With r²SCAN, we obtain for LiGaGe-type lithium zinc antimonide an E_f of -0.45 eV atom⁻¹.
Calculations on PbTi2O6 (lead titanium oxide) in C2/m with HSEsol yield an E_f of -2.45 eV atom⁻¹.
With r²SCAN, we obtain for Ag2W2O7 (silver pyrotungstate) in P-1 an E_f of -1.75 eV atom⁻¹.
Calculations on CaAgAs2 in Pnma with r²SCAN yield an E_f of -0.58 eV atom⁻¹.
With r2SCANh, we obtain for SrCaGe (strontium calcium germanide) in Pnma an E_f of -0.73 eV atom⁻¹.
With HSEsol, we obtain for InGa2AlO6 in Pna21 an E_f of -2.23 eV atom⁻¹.
With r2SCAN+U, we obtain for K3Ni2F7 in I4/mmm an E_f of -2.73 eV atom⁻¹.
Calculations on cobalt blue (CoAl2O4) with HSE yield an E_f of -2.74 eV atom⁻¹. As measured, CoAl2O4 (Fd-3m) has a formation enthalpy of -1948.9 kJ/mol, or -2.8856 eV/atom (298 K).